revTPSS predicts that Pt2Sn3 (P63/mmc) has a mean density of states in a window of roughly ±0.4 eV centred on EF of 0.325 states/eV per atom.
HISS gives orthorhombic W3CoB3 (Cmcm) a mean density of states in a window of roughly ±0.4 eV centred on EF of 0.288 states/eV per atom.
rev-vdW-DF2 predicts that Hf substituting for Ta in Ta2PdSe6 (C2/m) (1 in 6) has a mean density of states in a window of roughly ±0.4 eV centred on EF of 0.256 states/eV per atom.
DFT-HSE06 gives Pb substituting for Zr (site 1 of 4) in HfZr4MoN6 (P3m1) (1 in 16) a mean density of states in a window of roughly ±0.4 eV centred on EF of 0.258 states/eV per atom.
MS1 predicts that Zn at the Ag position in monoclinic Ca2Ag2Al3 (C2/m) (1 in 12) has a mean density of states in a window of roughly ±0.4 eV centred on EF of 0.449 states/eV per atom.
DFT-PBEsol predicts that a neutral Si vacancy in CaAl2Si2 (P63/mmc) (30-atom cell) has a mean density of states in a window of roughly ±0.4 eV centred on EF of 0.259 states/eV per atom.
DFT-r2SCAN predicts that Ge substituting for Al in Ca5Ag2Al (Fmmm) (1 in 4) has a mean density of states in a window of roughly ±0.4 eV centred on EF of 0.630 states/eV per atom.
DFT-PBEsol gives monoclinic Hf2Mo3Si4 (P2_1/c) a mean density of states in a window of roughly ±0.4 eV centred on EF of 0.552 states/eV per atom.
TM predicts that a neutral Zn monovacancy (8-fold site) in tetragonal Ca2Pt4Zn3Sn (P-4m2) (30-atom cell) has a mean density of states in a window of roughly ±0.4 eV centred on EF of 0.351 states/eV per atom.
DFT-PBEsol gives monoclinic Zr4AsSe5 (C2/m) a mean density of states in a window of roughly ±0.4 eV centred on EF of 0.386 states/eV per atom.
DFT-r2SCAN gives Ti substituting for Ga in NiGa2O4 (I41/amd) (1 in 8) a mean density of states in a window of roughly ±0.4 eV centred on EF of 0.389 states/eV per atom, a spin polarization ratio near the Fermi energy of -99.99 %, a total spin moment per cell of 7 μB and a highest spin magnetic moment among all atomic sites of 1.558 μB.
DFT-PBEsol gives tetragonal Ti3Mo2Rh (P4/mmm) a mean density of states in a window of roughly ±0.4 eV centred on EF of 0.984 states/eV per atom.
DFT-PBEsol gives orthorhombic Ba3Ag3AlCd2Ge6 (F222) (remark: doubtful: it relaxed to a cell whose proportions differ from the given one's by over 8%) a mean density of states in a window of roughly ±0.4 eV centred on EF of 0.270 states/eV per atom and a mixing enthalpy with respect to I-4m2 BaAgAlGe2 and I-4m2 BaAgCdGe2 of -7.307 meV/atom.
DFT-PBEsol predicts that Ag6InAl (P4/mmm) has a mean density of states in a window of roughly ±0.4 eV centred on EF of 0.309 states/eV per atom.
DFT (LDA) gives Ni at the Cu position in tetragonal PuCu2Si2 (I4/mmm) (1 in 10) (remark: not the ground state) a mean density of states in a window of roughly ±0.4 eV centred on EF of 1.475 states/eV per atom, a spin polarization ratio near the Fermi energy of 78.91 %, a total spin moment per cell of 25.14 μB and a highest spin magnetic moment among all atomic sites of 4.729 μB.
DFT-HSE06 predicts that a neutral In-on-Zr antisite defect (site 2 of 5) in tetragonal Zr12In3Ga (P4/mmm) (32-atom cell) has a mean density of states in a window of roughly ±0.4 eV centred on EF of 0.691 states/eV per atom.
DFT-r2SCAN gives a neutral Ca vacancy in Ca4GaSb (P4/mmm) (24-atom cell) a mean density of states in a window of roughly ±0.4 eV centred on EF of 0.535 states/eV per atom.
r2SCAN+rVV10 predicts that orthorhombic Sc2Mn3Cd4 (Fmmm) has a mean density of states in a window of roughly ±0.4 eV centred on EF of 0.710 states/eV per atom, a spin polarization ratio near the Fermi energy of -37.90 % and a highest spin magnetic moment among all atomic sites of 3.819 μB.
DFT-PBEsol predicts that Lu at the Y position (next to 8 Mg and 6 Y) in tetragonal SrMg5Y4 (P4/mmm) (1 in 16) has a mean density of states in a window of roughly ±0.4 eV centred on EF of 1.006 states/eV per atom.
DFT-PBEsol predicts that tetragonal Ni5Pt4 (I4/mmm) has a mean density of states in a window of roughly ±0.4 eV centred on EF of 1.514 states/eV per atom, a spin polarization ratio near the Fermi energy of -40.94 % and a highest spin magnetic moment among all atomic sites of 0.758 μB.
DFT-PBEsol predicts that a neutral Ge vacancy (next to 3 Ge and 1 Sn) in SnSiGe2 (P3m1) (32-atom cell) has a mean density of states in a window of roughly ±0.4 eV centred on EF of 0.218 states/eV per atom.
rVV10 gives a neutral native Se interstitial in triclinic Ta2TiPt2Se10 (P1) (30-atom cell) a mean density of states in a window of roughly ±0.4 eV centred on EF of 0.355 states/eV per atom.
optB88-vdW gives rhombohedral V6Cr7 (R-3m) a mean density of states in a window of roughly ±0.4 eV centred on EF of 1.139 states/eV per atom.
vdW-DF3-opt1 predicts that monoclinic AgSbSeS2 (Cm) has a mean density of states in a window of roughly ±0.4 eV centred on EF of 0.420 states/eV per atom.